DFT results

| crystal | system | functional | remark | reaction energy of the ligand's uptake [eV] |
|---|---|---|---|---|
| β-Si3N4(0001) (θ_F = 6.0 nm⁻², θ_NH = 6.0 nm⁻²) | reaction Si* + F* + Ga(NMe2)3(g) → Si(NMe2)* + GaF(NMe2)2(g) at a top Si atom (originally bonded to 3 N and 1 F), 1.50 nm² cell | HSE06-D3(BJ)//r²SCAN+rVV10 | not checked against measurements | 0.17 |
| ZnF2(110) | reaction Zn* + F* + Ga(NMe2)3(g) → Zn(NMe2)* + GaF(NMe2)2(g) at a top Zn atom (originally bonded to 5 F), 1.65 nm² cell | rev-vdW-DF2//r²SCAN+rVV10 | not checked against measurements | 0.21 |
| ZrF4(-111) in the β phase | reaction Zr* + F* + HCl(g) → ZrCl* + HF(g) at a top Zr atom (originally bonded to 6 F), 1.80 nm² cell | RPBE//r²SCAN+rVV10 | not checked against measurements | 0.35 |
| clean m-HfO2(-111) | reaction Hf(CF3COO)3* + CF3COOH(g) → Hf(CF3COO)4* + H* (on O) at a top Hf atom (originally bonded to 6 O), 1.31 nm² cell | r²SCAN+rVV10 | not checked against measurements; a state may be metastable | -1.17 |